Calculated properties

Task: estimate the DFT-PBE result for Ag3Ni3Sn2 (space group Pmm2, #25).
Answer: largest Ni–ligand distance in the first coordination shell 3.234 Å

Task: estimate the DFT-PBE result for Li2NiZrO4 (space group C2/m) (-1.6% uniaxial strain along [010]).
Answer: largest Ni–ligand distance in the first coordination shell 2.136 Å and average lateral strain 0.345 %